Calculated properties

[DFT (r2SCAN)] Al substituting for Ni at the Σ3 (111)[11̄0] symmetric tilt grain boundary in CsCl-type NiAl, segregant areal density 1.76 nm^-2: minimum Al–Ni separation = 2.26 Å, min. Al-Al interatomic distance, d_min = 2.57 Å, additional expansion perpendicular to the boundary plane vs. the clean boundary = 0.08 Å